According to HSE06 (partly with r²SCAN force constants) + T-matrix and Boltzmann transport, H replacing O in alpha-Al₂O₃ (charge state -1, off-site H (interstitial–vacancy-like), free-carrier scattering neglected, defect concentration 1×10²⁰ cm⁻³) (remark: the same calculation in r2SCAN missed its lab check on dopants that give free carriers; the defect's scattering is probably a little low) has a mean phonon-defect scattering rate (2 THz) of 1.6 ns⁻¹, a mean phonon-defect scattering rate (3 THz) of 13 ns⁻¹, a mean phonon-defect scattering rate (4 THz) of 150 ns⁻¹, a mean phonon-defect scattering rate (6 THz) of 170 ns⁻¹, a mean phonon-defect scattering rate (8 THz) of 160 ns⁻¹ and a mean phonon-defect scattering rate (12 THz) of 160 ns⁻¹. According to PW6B95-D3(BJ)//ωB97X-D3(BJ), the gas-phase reaction HfCpCl3 + Si(CH3)(OSiH3)3 → Hf(CH3)CpCl2 + SiCl(OSiH3)3 (second reactant: a molecular model of a methyl; surface modeled: a low-k organosilicate) (remark: not checked against measurements; another of the model's groups binds in the highest saddle, which may lie too low) has an activation enthalpy at 298 K (from separated reactants, singlet path) of 137.0 kJ/mol. According to PBE0-D3(BJ), the gas-phase reaction SiPh(OMe)3 + H2O → SiPh(OH)(OMe)2 + MeOH (remark: not checked against measurements) has a reaction enthalpy at 298 K of 2.7 kJ/mol and a reaction entropy at 298 K and 1 bar of 15 J/(mol K). According to CCSD(T)//ωB97X-D3(BJ), the exchange reaction SiHCl₃(g) + BCl₃(g) → SiCl₄(g) + BHCl₂(g) (remark: not checked against measurements) has an activation enthalpy at 298 K (from separated reactants, singlet path) of 122.3 kJ/mol. According to r2SCAN, a Zn atom (neighbours O at 1.91, 2.00, 2.03 and 2.43 Å; H at 1.81 Å; nearest metal Ga at 2.98 Å; 1.81 Å from the defect) at interstitial H (charge 0; as H on metal; nearest metals Zn at 1.8 Å, Zn at 2.3 Å, Zn at 2.3 Å, Ga at 2.3 Å and Ga at 2.5 Å) in amorphous multicomponent oxide with In, Ga and Zn cations in a mole ratio of 4:1:1 (remark: a learned potential made the glass; the structure isn't a minimum in HSE06; the isotropic part lacks core polarization; this form is never the stable one in HSE06) has an isotropic ⁶⁷Zn hyperfine coupling of 21.7 MHz, a principal ⁶⁷Zn hyperfine value (smallest in size) of 11.6 MHz, a principal ⁶⁷Zn hyperfine value (middle in size) of 13.8 MHz and a principal ⁶⁷Zn hyperfine value (largest in size) of 39.7 MHz. According to r2SCAN, the Cu adatom on Al/Cu-terminated D513 Cu2Al3(11-20) (ideal cut) (remark: not checked against measurements; this ideal face wouldn't be stable in equilibrium; the path runs obliquely to this direction) has a Vineyard attempt frequency (across [001]) of 4.1 THz and a magnitude of the saddle's imaginary frequency (across [001]) of 1.8 THz. At the PBE0-D3(BJ)/SMD//B3LYP-D4 level, Si-Si scission by H2O(l) (Si model cluster: SiH₂(OH)-Si(OH)₃) (3 additional explicit water molecules, pure water, associative mechanism) (remark: this method missed its lab check; the change with temperature is unreliable) shows a log10 of the Eyring rate per bond in s⁻¹ (80 °C, in pure water) of -5.0 and a log10 of the Eyring rate per bond in s⁻¹ (160 °C, in pure water) of -3.5. According to a collision-limit estimate on PBE0-D3(BJ), the gas-phase reaction Cu(nacnac)(PF3) → Cu(nacnac) + PF3 (nacnac: N,N'-dimethyl-2,4-pentanediiminato) (remark: not checked against measurements) has a log10 of an upper bound on the high-pressure rate constant in s⁻¹ (200 °C) of 4.2, a log10 of an upper bound on the high-pressure rate constant in s⁻¹ (300 °C) of 6.7 and a log10 of an upper bound on the high-pressure rate constant in s⁻¹ (400 °C) of 8.4. At the harmonic transition-state theory on rev-vdW-DF2 level, the reaction Ru(C6H6)(chd)* → Ru(cyclo[CCHCHCHCHCH])(chd)* + H* on Al-terminated RuAl(100) (chd: 1,3-cyclohexadiene) (remark: this method missed its lab check on barriers; the barrier may be too low, as DFT didn't follow the whole path) shows a log10 of the forward rate constant in s⁻¹ (200 °C) of 6.7, a log10 of the forward rate constant in s⁻¹ (300 °C) of 7.6, a log10 of the forward rate constant in s⁻¹ (400 °C) of 8.3, a log10 of the backward rate constant in s⁻¹ (300 °C, per site at unit coverages) of -11.0 and a log10 of the reaction probability per collision from the gas (300 °C) of -4.5. According to HSE06 on r²SCAN geometries, an O atom (neighbours Zn at 1.96 Å (which has 4 O), Zn at 1.97 Å (4 O), Zn at 2.03 Å (3 O), Zn at 2.07 Å (4 O); 5.45 Å from the defect) at an O vacancy holding one H (charge 0; as H on metal; the missing O was bonded to 1 Ga and 2 Zn; nearest metals Ga at 1.6 Å, Zn at 2.1 Å, Zn at 2.9 Å, Zn at 3.1 Å and Zn at 3.5 Å) in amorphous gallium-zinc oxide (1:5 Ga:Zn) (remark: not checked against measurements; a learned potential made the glass; this form is never the stable one in HSE06) has an isotropic ¹⁷O hyperfine coupling of -51.4 MHz, a principal ¹⁷O hyperfine value (smallest in size) of -43.0 MHz, a principal ¹⁷O hyperfine value (middle in size) of -43.4 MHz and a principal ¹⁷O hyperfine value (largest in size) of -67.8 MHz. At the r²SCAN+rVV10 on rescaled rev-vdW-DF2 geometries level, interstitial O in the subsurface of Si-terminated CoSi₂(111) (oxygen overlayer of 4.0 atoms/nm² (2 per cell), most loosely bound atom at its most stable interstitial site within a depth of 2.58 Å, others left adsorbed) (remark: the same calculation in rev-vdW-DF2 missed its lab check on pure metals; the thin clean slab is slightly more stable with its upper planes slid) shows an energy relative to O on the surface of 1.60 eV. At the r²SCAN+rVV10 level, one V atom on free-standing graphene with a divacancy (remark: this method missed its lab check) shows a binding energy (at its deepest site, against the free atom, positive if bound) of 6.67 eV, an energy relative to the free atom (at the transition state for passing through) of -5.83 eV, an energy relative to bulk V (at its deepest site) of -1.76 eV, an energy relative to bulk V (at the transition state for passing through) of -0.91 eV, an energy relative to an adatom on the pristine sheet (at its deepest site) of -5.59 eV and an energy relative to an adatom on the pristine sheet (at the transition state for passing through) of -4.75 eV. According to HSE06, Nb_W in free-standing monolayer 2H-WS₂ under 4% biaxial tensile strain (remark: such values missed their lab check) has a transition level above valence band (0/-1) of 0.55 eV, a transition level below conduction band (0/-1) of 0.83 eV and a transition level relative to the vacuum level (0/-1) of -5.34 eV. According to vdW-DF2, SiH₂Cl₂ over W(110) half covered by a (2×1) O adlayer in threefold hollows (coverage 0.88 per nm², reacted: split into SiH2Cl (on W) and Cl (on W), 1 Si-Cl bond opened) (remark: not checked against measurements; other products may be lower) has a reactive adsorption energy from the gas (negative if exothermic) of -0.55 eV. According to HSE06 (partly with r²SCAN force constants) + T-matrix and Boltzmann transport, interstitial Co in C [Fd-3m] (charge -1, no free-carrier scattering) (remark: the same calculation in r2SCAN missed its lab check on dopants that give free carriers; from a small supercell, whose images affect the defect strongly) has a lattice thermal conductivity at 300 K (1e17 defects/cm³) of 2580 W/(m K), a lattice thermal conductivity at 300 K (1e18 defects/cm³) of 2330 W/(m K), a lattice thermal conductivity at 300 K (1e19 defects/cm³) of 1410 W/(m K) and a lattice thermal conductivity at 300 K (1e20 defects/cm³) of 442 W/(m K). At the rev-vdW-DF2 level, the cleavage of the N,N'-dimethylacetamidinate ligand from adsorbed AlH(Me-amd) on Al/Ir-terminated IrAl(110) (both fragments remaining adsorbed) (Me-amd: N,N'-dimethylacetamidinate) (remark: this method missed its lab check; a bond is so stretched that an adsorbate may be little more than its pieces) shows an activation barrier from the adsorbed reactant of 1.19 eV.